Simulation summary

CaPd6Sb (P4/mmm); DFT-r2SCAN; real permittivity ε′ at 633 nm: -4.0; imaginary part of the relative permittivity at 633 nm: 25
Au₃AgY₂ (#164); DFT-r2SCAN; ρλ product along the least favorable axis: 20.1 ×10⁻¹⁶ Ω m²
C8H3Cl2CuNO4 (P21/c); r2SCAN+rVV10; K0: 25 GPa
Cu₂Ag₂F₇ (#12); DFT-r2SCAN; ΔHf: -1.47 eV per atom
Li₂HfO₆H₆ (#148); r2SCAN+rVV10; conduction-band density-of-states effective mass: 0.54 mₑ; effective density of states at the conduction band edge at 300 K: 1e+19 per cm³; energy separation to the next conduction band: 0.62 eV; hole mass: 3.5 mₑ; DOS effective mass m*_DOS (holes): 8.5 mₑ; effective density of states at the valence band edge at 300 K: 6.2e+20 per cm³
Bi₃O₅ (#2); r2SCAN+SOC; energy separation of the spin-split valence bands: 0.00 meV; valence-band linear Rashba/Dresselhaus spin-splitting coefficient: 0.00 eV Å; conduction band spin-splitting energy: 0.00 meV; linear spin-splitting coefficient of the conduction band: 0.00 eV Å
Ga₃AuZr₂ (#8); DFT-r2SCAN; ρλ product along the least favorable axis: 25.3 ×10⁻¹⁶ Ω m²
NbMgAc₂O₆ (#14); DFT-r2SCAN; atomic volume: 13.4 Å3/atom
Ag9ZnIn2 (P4/mmm); DFT-r2SCAN; density of states at the Fermi energy: 0.25 per eV per atom
In₂NdRbI₆ (#146); r2SCAN+rVV10; average electron effective mass: 3.20 mₑ
YCe₃N₄ (#65); DFT-r2SCAN; density of states at the Fermi energy: 0.86 per eV per atom
AlNi₂Ti₂Sb (#122); DFT-r2SCAN; ΔHf: -0.63 eV per atom
VMnO₄ (#8); r2SCAN+U; maximum sphere-projected spin moment: 3.37 μ_B; ΔE (lowest non-altermagnetic order minus lowest altermagnetic order): -49 meV per magnetic atom
TlAsTe₂ (#160); r2SCAN+rVV10; atomic volume: 30.4 Å3/atom
ordered GeSe₀.₈S₀.₂ (#12); DFT-r2SCAN; absorption cross section per unit volume of a small sphere in water from 400 to 700 nm: 6.7 μm²/μm³; absorption cross section per unit volume of a small sphere in water from 700 to 1350 nm: 1.5 μm²/μm³
Pd₃Ca₂ (#71); DFT-r2SCAN; atomic volume: 20.9 Å3/atom